Calculated properties

L10 TiHg (space group P4/mmm) by LDA -> density 11.95 g/cm³, energy above competing phases -15 meV/atom, states at Fermi level 1.22 per eV per atom
Ti2TcFe (space group Fm-3m) by r2SCAN -> density 7.43 g/cm³, energy above competing phases 6 meV/atom, cohesive energy 5.45 eV/atom, states at Fermi level 0.47 per eV per atom
Hf2TiN3 (space group I4/mmm) by r2SCAN -> density 11.21 g/cm³, energy above competing phases 31 meV/atom, cohesive energy 7.19 eV/atom, states at Fermi level 0.34 per eV per atom
shandite-type Ni3Sn2S2 (space group R-3m) by r2SCAN -> density 6.95 g/cm³, energy above competing phases 1 meV/atom, cohesive energy 4.16 eV/atom, states at Fermi level 0.40 per eV per atom [experiment: density = 6.97 g/cm³ (rhombohedral, calculated from X-ray cell)]
LaRuGe3 (space group I4mm) by r2SCAN -> density 7.62 g/cm³, energy above competing phases -41 meV/atom, cohesive energy 5.03 eV/atom, states at Fermi level 0.39 per eV per atom
V4Mn3Os (space group Pmmm) by r2SCAN -> density 8.60 g/cm³, energy above competing phases 8 meV/atom, cohesive energy 4.83 eV/atom, states at Fermi level 0.48 per eV per atom
ordered CuIn0.5Ga0.5Te2 (space group I-4) by r2SCAN -> density 5.92 g/cm³, energy above competing phases 4 meV/atom, cohesive energy 3.11 eV/atom
KBaBiO4 (space group P4/nmm) by r2SCAN -> density 6.13 g/cm³, energy above competing phases 20 meV/atom, cohesive energy 4.18 eV/atom
TaMn2Pt9 (space group P4/mmm) by r2SCAN -> density 18.57 g/cm³, energy above competing phases 77 meV/atom, cohesive energy 6.02 eV/atom, states at Fermi level 0.74 per eV per atom
CaPt6Ga4 (space group P-6m2) by r2SCAN -> density 13.70 g/cm³, energy above competing phases -14 meV/atom, cohesive energy 5.13 eV/atom, states at Fermi level 0.32 per eV per atom
orthorhombic SiSe2 (space group Ibam) by rev-vdW-DF2 -> density 3.71 g/cm³, energy above competing phases 18 meV/atom [experiment: density = 3.65 g/cm³]
Ir4ZnB3 (space group Pmmm) by r2SCAN -> density 15.66 g/cm³, energy above competing phases 4 meV/atom, cohesive energy 6.37 eV/atom, states at Fermi level 0.27 per eV per atom
ErHf2Sn (space group Cmcm) by r2SCAN -> density 10.78 g/cm³, energy above competing phases -42 meV/atom, states at Fermi level 0.60 per eV per atom
spinel ZnGa2O4 (space group Fd-3m) by r²SCAN+rVV10 -> density 6.23 g/cm³, cohesive energy 4.81 eV/atom [experiment: density = 6.17 g/cm³ (spinel, single crystal)]
Ta2Te (space group P4/nmm) by rev-vdW-DF2 -> density 12.57 g/cm³, energy above competing phases -7 meV/atom, states at Fermi level 0.81 per eV per atom
SrZnAsF (space group P4/nmm) by r²SCAN+rVV10 -> density 5.44 g/cm³, energy above competing phases -25 meV/atom, cohesive energy 4.03 eV/atom
ErPt3Ga2 (space group P63/mmc) by r2SCAN -> density 14.65 g/cm³, energy above competing phases -24 meV/atom, states at Fermi level 0.32 per eV per atom
SrMgF4 (space group Cmc21) by r2SCAN -> density 3.92 g/cm³, energy above competing phases 18 meV/atom, cohesive energy 5.19 eV/atom [experiment: SrMgF4 (Cmcm): density = 3.9 g/cm³ (X-ray density, X-ray powder diffraction)]
double perovskite Ba2ZnWO6 by r2SCAN -> density 7.67 g/cm³, energy above competing phases -17 meV/atom, cohesive energy 5.76 eV/atom
KLiTiF6 (space group P312) by r2SCAN -> density 2.60 g/cm³, energy above competing phases 8 meV/atom, cohesive energy 4.89 eV/atom
beta-Mn2V2O7 by r²SCAN+U -> density 3.84 g/cm³, energy above competing phases -16 meV/atom [experiment: density = 3.8 g/cm³ (thortveitite type, X-ray)]
MnGa4 (space group Pnnm) by r2SCAN -> density 6.09 g/cm³, energy above competing phases 109 meV/atom, cohesive energy 2.95 eV/atom, states at Fermi level 0.27 per eV per atom
Ti2SnO6 (space group P21/c) by r2SCAN -> density 5.21 g/cm³, energy above competing phases 38 meV/atom, cohesive energy 6.10 eV/atom
Fe5CoAl6 (space group Cmmm), no spin by r2SCAN -> density 6.04 g/cm³, cohesive energy 4.29 eV/atom, states at Fermi level 1.248 per eV per atom
Sr4CuMn2O9 (space group P1) by r²SCAN+U+rVV10 -> density 5.40 g/cm³, energy above competing phases -8 meV/atom
Ba8As5H (space group I-4) by r2SCAN -> density 4.97 g/cm³, energy above competing phases 14 meV/atom, cohesive energy 3.62 eV/atom
ε-Cu3Sb (space group Pmmn) by r2SCAN -> density 8.88 g/cm³, energy above competing phases 101 meV/atom, cohesive energy 3.46 eV/atom, states at Fermi level 0.26 per eV per atom